Computed values

Q: What does r2SCAN+rVV10 give for initially clean Pt(111) after adsorption of 11.2 H atoms per nm² (0.80 nm² supercell) (remark: from a provisional projection; r2SCAN+rVV10's magnetism here may be an artefact)?
A: The mean ICOHP of the intact back bonds to Pt before the modification (surface Pt bonded to 1 H of the added atoms) is -1.08 eV and the mean ICOHP of the intact back bonds to Pt after the modification (surface Pt bonded to 1 H of the added atoms) is -1.01 eV.